(0001) surface of wurtzite CoO bearing 5.7 bridging OH groups per square nanometre, representing cobalt native oxide, bis(ethylcyclopentadienyl)ruthenium adsorbed on a full inhibitor layer of aniline (bound by aniline + OH* → C6H6N* + H2O; 3.6 per nm²), 1.40 nm² supercell by transition-state theory on rev-vdW-DF2//r²SCAN+rVV10 (remark: not checked against measurements; this method nearly closes the oxide's gap; with estimated vibrations) => log10 of the rate constant of molecular desorption in s⁻¹ (150 °C) 12.3
amorphous InGaZnO4 (cooled at 3 K/ps), Zn atom (bonded to 4 O at 1.97 to 2.09 Å), defect-free, quenched sample 8 by LAK on r²SCAN geometries (remark: such values missed their lab check; a learned potential made the glass) => quadrupole coupling C_Q of ⁶⁷Zn 35.2 MHz
unsupported 6-cation-layer HfO<sub>2</sub> (001) slab cleaved from the antipolar Pbca phase, 2 adsorbed HF per face per 52 Å² surface unit cell, indices based on a 10.0 × 5.2 × 5.0 Å unit cell by PBEsol on r²SCAN+rVV10 geometries (remark: not checked against measurements) => surface energy (mean of both faces, relative to the crystal and free HF at 0 K) 0.32 J/m², energy relative to the bulk monoclinic (P21/c) phase and free HF at 0 K 129.2 meV per cation, energy of the crystal that it was cut from relative to the bulk monoclinic (P21/c) phase 42.3 meV per cation, energy change from the bare film (per HF taken up, negative if favorable) -2.352 eV
β-Si<sub>3</sub>N<sub>4</sub> (space group No. 176), nitrogen–silicon divacancy (V<sub>N</sub>–V<sub>Si</sub>), on N bonded to 3 Si at 1.73 Å on average, magnetization 3 μB per cell at charge +2 and 2 μB per cell at charge +1 by DD-r²SCAN (remark: the same atoms are lower as another defect; the spin is unsure; such values missed their lab check) => relaxation energy (charge +2, from the geometry of charge +1) 0.88 eV, Huang Rhys factor (charge +2, from the geometry of charge +1) 13, effective phonon energy (charge +2, along the +2/+1 configuration coordinate) 61 meV, relaxation energy (charge +1, from the geometry of charge +2) 0.86 eV, Huang Rhys factor (charge +1, from the geometry of charge +2) 12, effective phonon energy (charge +1, along the +2/+1 configuration coordinate) 63 meV
gas-phase reaction TiF4(SMe2) → TiF4 + Me2S by PBE0-D3(BJ) => Ti-S distance to the leaving ligand in the reactant 2.720 Å, total Wiberg-Mayer bond order to the leaving ligand 0.29, relaxed force constant of the bond that breaks 44 N/m, Bader charge on the leaving ligand in the reactant 0.12 e, electronic dissociation energy to unrelaxed fragments 86 kJ/mol
Br/Au(100) with 5.9 Br atoms nm⁻² adsorbed on the originally clean surface, removal of one surface atom as AuBr3(g), 1.34 nm² surface cell by rev-vdW-DF2//r²SCAN+rVV10 (remark: not checked against measurements; an upper bound) => removal energy (at the easiest site found, with any ligands taken from the surface) 4.29 eV
a-SiO<sub>2</sub> surface covered with fluorine at 4.1 atoms/nm², inhibitor layer of (dimethylamino)trimethylsilane (bound by SiMe3(NMe2) → SiC3H9* + C2H6N*, opening a bond of the surface), 1.45 nm² supercell by r²SCAN+rVV10 (remark: this method missed its lab check on layers' densities and losses; one more molecule would fit; one patch of a glass that a learned potential made; sensitive to the site; the slab has a lower form; this layer may not form) => saturation coverage (until sites run out or further molecules gain over 1.5 eV less than the first) 0.7 molecules per nm²
CuAl<sub>2</sub> (space group No. 140), randomly placed interstitial C atoms, defect-to-lattice-site ratio 11.9:100 by LDA on PBEsol geometries => density of states at the Fermi level 0.25 states/(eV atom)
amorphous In-Ga-Zn oxide (In:Ga:Zn = 2:1:1), O atom (bonded to 1 In and 2 Ga at 1.83 to 2.12 Å), defect-free, quenched sample 2 by HSE06 on r²SCAN geometries (remark: such values missed their lab check; a learned potential made the glass) => quadrupole coupling C_Q of ¹⁷O 4.01 MHz
(10-10) surface of AlN with one NH<sub>2</sub> group bonded to each outermost aluminum and one hydrogen atom to each outermost nitrogen, band of the Mo-N stretch of NH bonded to Al and Mo (mixed with the Al-N stretch of NH bonded to Al and Mo; bend of NH bonded to Al and Mo; one mode per cell) at the reacting site after the step N-H* + MoO2Cl2 → N-MoO2Cl* + HCl, cell area 0.9 nm² by PBEsol (remark: the product may have lower forms) => harmonic wavenumber 789 cm-1
MgO (space group No. 225), recoiling O atom, [0.2 -0.44 1] recoil in a 184-atom cell at 0 K, 6-fold Mg coordination, launched 26° from the vector to a bonded neighbour, initial line of flight passing 0.8 Å from the Mg atom 4.6 Å ahead by r²SCAN molecular dynamics => greatest kinetic energy of any other atom (after a recoil of 39.1 eV) 10.1 eV, greatest kinetic energy of any other atom (after a recoil of 42.8 eV) 10.8 eV
YHg (space group Pm-3m), r2SCAN structure by HSE06 => ballistic conductance per area (across the (001) plane) 0.528 ×10¹⁵ S/m², ballistic conductance per area (across the (110) plane) 0.612 ×10¹⁵ S/m², ballistic conductance per area (across the (111) plane) 0.642 ×10¹⁵ S/m²
Ti<sub>5</sub>Si<sub>3</sub> (space group No. 193), molybdenum on the titanium site, most favorable crystallographically distinct site, rich conditions limited only by the pure elements or spontaneous vacancies, no other intermetallics or compounds included by r²SCAN (remark: not checked against measurements) => solution energy (Ti-rich, Mo from bulk Mo) 0.14 eV, solution energy (Si-rich, Mo from bulk Mo) -1.16 eV
post-reactive complex for Ga(CH<sub>3</sub>)<sub>3</sub> + AlI<sub>3</sub> → Ga(CH<sub>3</sub>)<sub>2</sub>I + Al(CH<sub>3</sub>)I<sub>2</sub> (ligand exchange, gas phase), multiplicity = 1 by ωB97X-D3(BJ) => Ga-C distance (bond that the reaction breaks) 4.42 Å, Ga-C Mayer bond order (bond that the reaction breaks) 0.00, Al-I distance (bond that the reaction breaks) 2.61 Å, Al-I Mayer bond order (bond that the reaction breaks) 0.73, Ga-I distance (bond that the reaction forms) 2.70 Å, Ga-I Mayer bond order (bond that the reaction forms) 0.53
bare Cu(111), reaction Si2Cl6 → Si2Cl5* + Cl*, 0.88 nm² cell, gas at 10 Pa by transition-state theory on rev-vdW-DF2//r²SCAN+rVV10 (remark: this method missed its lab check on sticking probabilities; a lower, reacted state exists) => log10 of the rate constant of the reaction from the adsorbed state in s⁻¹ (250 °C) 5.7
reaction Ru(C2H5)Cp(CO)* → Ru(C2H5)(Cp)* + CO* on Ru(0001) by r²SCAN+rVV10//rev-vdW-DF2 (remark: this method puts whole depositions too far uphill) => reaction energy (each species adsorbed separately) -0.10 eV
clean Mo(110) single-crystal surface, ordered monolayer of the thiol C6H5F9S (R-SH → RS* + ½ H2, R = 1H,1H,2H,2H-perfluorohexyl), packing density 2.86 molecules/nm², 1 per supercell by rev-vdW-DF2 (remark: not checked against measurements) => reaction energy per molecule (from the uncoated surface and the gas, negative if favourable) -2.92 eV, reaction energy per area (from the uncoated surface and the gas, negative if favourable) -8.4 eV/nm², work function of the uncoated surface 4.83 eV
La-doped rocksalt Ga<sub>0.75</sub>Sc<sub>0.25</sub>N with 8.33% of the cation sites substituted, zero pressure, one Ga<sub>32</sub>Sc<sub>12</sub>La<sub>4</sub>N<sub>48</sub> SQS by r²SCAN+rVV10 (remark: not checked against measurements) => lattice constant a 4.470 Å
elementary step SiOCH<sub>3</sub>* → CH<sub>3</sub>O* + Si* on the Si-terminated (10-12) surface of TaSi<sub>2</sub> by rev-vdW-DF2 (remark: not checked against measurements) => reaction energy (each species adsorbed separately) -0.17 eV
gaseous AsHEt, name: ethylhydridoarsenic by ωB97X-D3(BJ) => As-H distance (center to ligand) 1.524 Å, As-C distance (center to ligand) 1.967 Å, C-As-H angle 95 degrees
dissociative ionization of gaseous MoH<sub>2</sub>Cl into MoH<sub>2</sub> + Cl⁺ + 2 e⁻ by electron impact by CCSD(T)//ωB97X-D3(BJ) (remark: not checked against measurements) => thermochemical threshold energy at 0 K 16.81 eV
non-crystalline Ta<sub>2</sub>O<sub>5</sub>, reaction Ta-O + H2O → Ta-OH + H-O of one molecule with one Ta-O bond, one site chosen for a low-lying TS, d(Ta–O) = 2.06 Å, ∠Ta–O–Ta = 139°, 5 O on the attacked Ta, 2 Ta on the leaving O by r²SCAN+rVV10 (remark: a learned potential made the glass; other bonds change too; the attacked bond doesn't fully break) => zero-point correction to the transition-state energy (relative to the free gas and the empty glass) 0.00 eV, zero-point correction to the reaction energy (from the free gas and the empty glass) 0.10 eV
bare (110) face of RuAl, C atom (in C14H17Ru; bonded to H, 2 C and Ru; one of 4 alike) of reacted Ru(EtCp)2 (split into C14H17Ru (on Al and Ru) and H (on Ru)), coverage = 1.00/nm2 by RPBE ΔSCF on r²SCAN+rVV10 geometries (remark: its lab check passed, but had no case like this; other products may be lower) => core-level C 1s binding energy (from the Fermi level, calibrated to one measured line) 284.10 eV
the gas-phase protolysis TaBr5 + N2H4 → Ta(NH2NH)Br4 + HBr by transition-state theory with Eckart tunneling on ωB97M-V//ωB97X-D3(BJ) (remark: this method missed its lab check on rates; overstated, as the saddle lies below the reactants) => log10 of the reaction probability per collision (100 °C, high-pressure limit) -2.8, log10 of the reaction probability per collision (200 °C, high-pressure limit) -3.6, log10 of the reaction probability per collision (300 °C, high-pressure limit) -4.0, log10 of the reaction probability per collision (400 °C, high-pressure limit) -4.4
adsorbate-free CoSi<sub>2</sub>(111) cut to expose an intact Si-Co-Si sandwich layer, surface Si atom (bonded to 3 Co and 2 Si, and to Cl and Mo of the adsorbate; 0.1 Å above the adsorbate-free surface's top heavy atom) beside intact adsorbed MoO2Cl2, coverage = 0.91/nm2 by RPBE ΔSCF on r²SCAN+rVV10 geometries (remark: its lab check passed, but had no case like this; partly dissociated, with a bond stretched by over 18%) => core-level Si 2p3/2 binding energy (from the Fermi level, calibrated to one measured line) 99.76 eV, core-level Si 2p3/2 binding-energy shift (relative to the substrate's own line) 0.26 eV
isolated neutral F–Ir atom pair, lowest state identified, atoms colliding head-on, vs. initial relative kinetic energy by scalar-relativistic PBE0 (remark: not checked against measurements; lacks spin-orbit coupling, which matters here) => distance of closest approach (at 1 eV) 1.428 Å, distance of closest approach (at 3 eV) 1.381 Å, distance of closest approach (at 10 eV) 1.274 Å, distance of closest approach (at 30 eV) 1.122 Å, distance of closest approach (at 100 eV) 0.906 Å, distance of closest approach (at 300 eV) 0.703 Å
gas-phase dissociative electron attachment e⁻ + ZrEtCl → ZrCl⁻ + C2H5 by B2GP-PLYP-D3(BJ)//ωB97X-D3(BJ) (remark: not checked against measurements; a ground state's spin is unsure; spin-contaminated) => thermochemical threshold energy at 0 K 1.94 eV
initially bare α-Al2O3(0001), after adsorbing 10.2 HBr per nm², removal of one surface atom as H2O(g), 1.37 nm² cell by HSE06//r²SCAN+rVV10 (remark: not checked against measurements; a rebuilt layer, which a real surface needn't reach; an upper bound) => removal energy (at the easiest site found, with any ligands taken from the surface) 0.68 eV
Pca2₁ Hf<sub>0.5</sub>Zr<sub>0.5</sub>O<sub>2</sub> with 6.25% V on cation sites and 3.12% N on anion sites, zero external stress, single Hf<sub>15</sub>Zr<sub>15</sub>V<sub>2</sub>O<sub>62</sub>N<sub>2</sub> SQS cell, concerted ferroelectric switching via tetragonal geometry by r²SCAN (remark: not checked against measurements) => switching barrier 57.8 meV per formula unit, energy of the reversed state relative to the start, with the dopants left in place 12.6 meV per formula unit, spontaneous polarization (half the charge switched along c) 47.1 μC/cm²
Si(110), with one H on each top Si atom, reaction PH3 → PH2* + H* (opening one of the surface's Si-Si bonds), 1.25 nm² cell, gas at 10 Pa by transition-state theory on r²SCAN+rVV10 (remark: this method missed its lab check on sticking probabilities; the product can fall back, so it assumes a further step that takes 1 s) => log10 of the net rate per site in s⁻¹, ignoring competing reactions (150 °C) -19.4, log10 of the net rate per site in s⁻¹, ignoring competing reactions (250 °C) -15.3, log10 of the net rate per site in s⁻¹, ignoring competing reactions (350 °C) -13.6, log10 of the net rate per site in s⁻¹, ignoring competing reactions (450 °C) -13.1
zinc-blende GaAs, tin on the gallium site by HSE06 + a hydrogenic model with r²SCAN's band mass (remark: spin-orbit coupling matters here, and is left out; this method missed its lab check) => transition level above valence band (+1/0) 1.36 eV, transition level below conduction band (+1/0) 0.00 eV [observed: GaAs (F-43m): defect level below the conduction band = 0.006 eV (for Sn, simple donor); GaAs (zincblende, F-43m): defect level below the conduction band = 0.006 eV (for Sn, donor)]
gas-phase SiH<sub>2</sub>Cl<sub>2</sub> activation by CuI through oxidative addition to yield CuH(SiHCl<sub>2</sub>)I by ωB97X-D3(BJ) => Hirshfeld charge on the Cu in the first reactant 0.36 e, Si-H distance (reacting bond in the second reactant) 1.47 Å, Si-H Mayer bond order (reacting bond in the second reactant) 0.94, Hirshfeld charge on the Si in the second reactant 0.35 e